DFT results

Q: What does r2SCAN meta-GGA give for the vacancy-C pair (v_N–C_B) in hexagonal BN (at the measured lattice, charge 0) (remark: such values missed their lab check, which had only other elements)?
A: The mean initial-state B 1s binding energy shift of 2 atoms at 3.9 Å from the defect centre, relative to the pristine crystal is 0.37 eV.